{"compound": "Cr5Re", "space_group": "P-1", "method": "hybrid DFT (HSE06)", "density of states N(E) averaged over approximately E_F ± 0.4 eV [states/eV per atom]": 0.553}
{"compound": "Co6FeMn5 (010) surface", "space_group": "Cmmm", "system": "11.9 Å thin film", "method": "r²SCAN+rVV10", "WF [eV]": 4.5}
{"compound": "CuPt2 (0001) surface", "space_group": "P6_3/mmc", "system": "13.2 Å thin film", "method": "PBEsol+SOC", "remark": "doubtful: it includes the strain energy of another functional's geometry", "surface energy per unit area [J m⁻²]": 1.3}
{"compound": "InCrBF6", "space_group": "P1", "method": "DFT (r2SCAN)", "largest on-site spin moment [μB]": 3.179}
{"compound": "B₃Si", "space_group": "C2/m", "system": "Zn replacing B (site 4 of 4), on 1 of 48 sublattice sites", "method": "r²SCAN+D4", "total magnetic moment per cell [μB]": 1, "largest on-site spin moment [μB]": 0.135}
{"compound": "W2NbGe2Si4", "space_group": "Fmm2", "system": "Mn replacing Nb (Mn_Nb), 1 out of 4", "method": "hybrid DFT (HSE06)", "density of states N(E) averaged over approximately E_F ± 0.4 eV [states/eV per atom]": 0.146}
{"compound": "UB2O6", "system": "nanosheet", "method": "DFT-PBEsol", "valence band maximum below the vacuum level [eV]": 7.9}
{"compound": "In2La6C", "space_group": "Fm-3m", "system": "neutral In self-interstitial (In_i), 36 atoms/cell", "method": "DFT (r2SCAN)", "maximum atomic displacement in the host lattice [Å]": 1.323}
{"compound": "Mo3W2Nb2 (100) surface", "space_group": "C2/m", "system": "9.9 Å thin film", "method": "DFT-PBEsol", "WF [eV]": 4.0}
{"compound": "Sn3AuCuAg2Pd5", "space_group": "Cm", "method": "DFT (r2SCAN)", "average bond length from Cu to its 12 closest atoms [Å]": 2.869, "average bond length from Au to its 12 closest atoms [Å]": 2.934}
{"compound": "TaVSi", "space_group": "P-62m", "system": "neutral V-on-Si antisite (9-fold site), 27-atom cell, from the pure elements", "method": "DFT (r2SCAN)", "remark": "doubtful", "defect formation energy [eV]": 3.1}
{"compound": "ordered In0.2Ga0.8P0.2As0.8", "space_group": "Imm2", "method": "PET-MAD-S 1.6 (machine-learned potential)", "cell volume per atom [A^3/atom]": 23}